Simulation summary

| crystal | symmetry | method | result |
|---|---|---|---|
| Ti6RhGa5 | Immm, No. 71 | DFT-r2SCAN | per-atom electron population of the occupied Ga(4p) states 2.5; occupied Ga 4p band center relative to the Fermi level -3.21 eV |
| Zr4RhCu | I422, No. 97 | DFT-r2SCAN | distance between the nearest rhodium and copper atoms 2.66 Å; distance between the nearest zirconium and rhodium atoms 2.81 Å |
| La2RhAgC | P4/mmm, No. 123 | DFT-r2SCAN | interband part of Im ε(ω) at a photon energy of 0.5 eV 38; interband part of Im ε(ω) at a photon energy of 0.75 eV 21; interband part of Im ε(ω) at a photon energy of 1 eV 19; interband part of Im ε(ω) at a photon energy of 1.25 eV 18; interband part of Im ε(ω) at a photon energy of 1.5 eV 19; interband part of Im ε(ω) at a photon energy of 2 eV 18 |
| Sr2Cu2SbP | P-6m2, No. 187 | DFT-r2SCAN | optical reflectivity R at 450 nm 44 %; optical reflectivity R at 550 nm 48 %; optical reflectivity R at 633 nm 45 %; optical reflectivity R at 650 nm 45 % |
| Cs2VCl4 | I4/mmm | DFT-HSE06 | maximum absolute local magnetic moment on V (atomic-sphere integration) 2.52 μB |
| Ta4Rh5In | P4/mmm | DFT-r2SCAN | per-atom electron population of the occupied In(5p) states 2.2; occupied In 5p band center relative to the Fermi level -4.13 eV |
| RbTlMo2O8 | P-3m1, No. 164 | DFT-r2SCAN | average Rb Bader charge 0.91 e; average Tl Bader charge 1.87 e; average Mo Bader charge 2.73 e; average O Bader charge -1.03 e |
| RbAu4TlP2 | I-4, No. 82 | r²SCAN+rVV10 | distance between the nearest gold and phosphorus atoms 2.31 Å; distance between the nearest gold and thallium atoms 3.27 Å; distance between the nearest rubidium and gold atoms 3.35 Å |